First-principles data

Crystal  Symmetry  Case  Functional  Remark  Result
Ni4SmLa3  Pm  hydrogen in an interstitial position (H_i)  r2SCAN  4f moments left out  E$_{b}$ of one added H atom 0.60 eV; lattice volume expansion due to a single hydrogen interstitial 1.7 Å^3; ΔM$_{tot}$ of the cell on adding one H atom 0.00 μB
Cr$_{4}$SiB$_{4}$  Immm  -  PBEsol  -  incompressibility 301 GPa
InSi23  Pm-3n  (210) surface  r2SCAN  -  surface energy σ 1.08 J m⁻²
LiCo$_{3}$GeO$_{8}$  R-3m  -  r2SCAN  -  incompressibility 81 GPa
LiMg$_{2}$InTe$_{4}$  Pmn2$_{1}$  -  r2SCAN+rVV10  -  G 12 GPa; E-modulus 32 GPa
NdSm$_{2}$Ta$_{3}$O$_{12}$  P2/c  -  r2SCAN  -  ρ 8.38 g/cm³; formation energy with respect to competing phases 0 meV per atom
SrCaZnBi$_{2}$  Cmc2$_{1}$  -  r2SCAN with spin-orbit coupling  -  E$_{g}$ (r2SCAN+SOC) 0.00 eV
Hf5SnN8  C2/m  neutral N vacancy  r2SCAN  -  total magnetic moment change ΔM upon vacancy formation 0.00 μB
CsYO$_{2}$  P6$_{3}$/mmc  -  the study of doping limits (r2SCAN, against HSE06's band edges)  -  E$_{F}$ − E$_{V}$ at the p-type doping limit 0.51 eV; n-type doping limit (E$_{CBM}$ − E$_{F}$) 0.99 eV
ZrSiO  P4/nmm  -  PBEsol  -  calculated band gap 0.00 eV
Sr$_{3}$In$_{2}$O$_{5}$Cl$_{2}$  Cmc2$_{1}$  -  HSE06  -  calculated band gap 3.41 eV
V$_{7}$FeB$_{8}$  Pmm2  -  r2SCAN  -  formation energy per atom -0.81 eV atom⁻¹
Ca$_{7}$Ta$_{16}$TeO$_{48}$  Cm  -  r2SCANh  -  volume 13.0 A^3/atom
NaLa(O$_{2}$)$_{2}$  P-1  -  r2SCAN  -  calculated band gap 3.71 eV
Nb$_{7}$Mo$_{4}$ReO$_{32}$  P1  -  HSE06  -  formation energy per atom -2.32 eV atom⁻¹
Ca$_{2}$CdO$_{3}$  P-3m1  -  r2SCAN+rVV10  -  calculated band gap 3.03 eV
Mn2Be6Si  P-3m1  -  r2SCAN  -  maximum on-site magnetic moment 2.93 μB; volume magnetization μ$_{0M}$ 0.00 T; abs(P(E$_{F}$)) 0.00 %; energetic preference for ferromagnetism over the lowest-lying alternative ordering -123 meV per magnetic atom
LuW$_{2}$Mo  P4/nmm  -  r2SCAN  -  magnetic moment per atom 0.00 μB/atom
B$_{13}$N$_{11}$  C2/m  -  HISS  -  calculated HISS band gap 2.01 eV; calculated E$_{g}$^dir − E$_{g}$ (HISS) 0.00 eV
Zr$_{5}$Bi$_{3}$S  P6$_{3}$/mcm  -  r2SCAN+rVV10  -  volume 21.9 A^3/atom
RhTaO4  I41md  -  r2SCAN+rVV10  -  ρ 8.64 g/cm³; formation energy with respect to competing phases 12 meV per atom; crystal binding energy relative to isolated atoms 6.49 eV atom⁻¹
LiMg$_{6}$InO$_{8}$  I4/mmm  point defect H$_{i}$  the study of a defect in DD-RSH-CAM (with r2SCAN+rVV10's lattice and size correction)  -  depth of the hydrogen interstitial donor level below the conduction band edge, from DD-RSH-CAM 0.49 eV; acceptor charge transition level (CTL) of the defect above E$_{V}$ in DD-RSH-CAM 5.85 eV; DD-RSH-CAM depth of the defect's deepest level from the nearer band edge 0.49 eV; H⁺ interstitial formation energy for E$_{F}$ at the top of the valence band (DD-RSH-CAM, chemical potential set by H$_{2}$ gas) -2.88 eV
Os3AlSi2  P-3m1  (10-13) surface  r2SCAN  -  surface energy σ 2.41 J m⁻²
Zn$_{2}$SnS$_{4}$  I-4  -  HSE06  -  calculated E$_{g}$^dir 2.58 eV; calculated band gap with SOC 2.56 eV